| formula | system | method | remark | binding energy offset of the hafnium 4f7/2 photoemission peak from the substrate's own peak [eV] |
|---|---|---|---|---|
| hydroxylated m-HfO2(-111) slab with 2.3 singly coordinated and 2.3 bridge-bonded OH groups per nm² of surface | surface Hf atom (bonded to 6 O, and to N of the adsorbate; 1.5 Å below the adsorbate-free surface's top heavy atom) beside intact adsorbed HfCp(NMe2)3, coverage = 0.76/nm2 | PBEsol ΔSCF on r2SCAN+rVV10 geometries | its lab check passed, but had no case like this; less sure for a transition metal in a compound | 0.10 |